With scalar-relativistic Hartree-Fock, we obtain for the isolated neutral Pd–Au diatomic system (lowest electronic state found, relative to the separated-atom limit) (remark: not checked against measurements) an interatomic potential energy U(r) at r = 0.9 Å of 450.9 eV, an interatomic potential energy U(r) at r = 1 Å of 281.7 eV, an interatomic potential energy U(r) at r = 1.1 Å of 180.2 eV, an interatomic potential energy U(r) at r = 1.2 Å of 116.9 eV, an interatomic potential energy U(r) at r = 1.3 Å of 77.70 eV and an interatomic potential energy U(r) at r = 1.4 Å of 51.38 eV.
With scalar-relativistic PBE0, we obtain for the isolated neutral K–Ga diatomic system (lowest electronic state found, relative to the separated-atom limit) (remark: not checked against measurements) an interatomic potential energy U(r) at r = 1.8 Å of 5.276 eV, an interatomic potential energy U(r) at r = 2 Å of 2.661 eV, an interatomic potential energy U(r) at r = 2.2 Å of 1.227 eV, an interatomic potential energy U(r) at r = 2.4 Å of 0.454 eV, an interatomic potential energy U(r) at r = 2.6 Å of 0.067 eV and an interatomic potential energy U(r) at r = 2.8 Å of -0.312 eV.
With scalar-relativistic r2SCAN, we obtain for the isolated neutral Be–Hg diatomic system (lowest electronic state found, relative to the separated-atom limit) (remark: not checked against measurements) an interatomic potential energy U(r) at r = 0.15 Å of 9241.3 eV, an interatomic potential energy U(r) at r = 0.2 Å of 5122.8 eV, an interatomic potential energy U(r) at r = 0.25 Å of 3161.6 eV, an interatomic potential energy U(r) at r = 0.3 Å of 2087.9 eV, an interatomic potential energy U(r) at r = 0.35 Å of 1428.3 eV and an interatomic potential energy U(r) at r = 0.4 Å of 1002.3 eV.
With scalar-relativistic MP2, we obtain for an isolated pair of neutral V and Cr atoms (lowest electronic state found, relative to the separate atoms) (remark: not checked against measurements) an interatomic potential energy U(r) at r = 0.25 Å of 6380.2 eV, an interatomic potential energy U(r) at r = 0.3 Å of 4087.0 eV, an interatomic potential energy U(r) at r = 0.35 Å of 2733.5 eV, an interatomic potential energy U(r) at r = 0.4 Å of 1910.4 eV, an interatomic potential energy U(r) at r = 0.45 Å of 1389.3 eV and an interatomic potential energy U(r) at r = 0.5 Å of 1028.9 eV.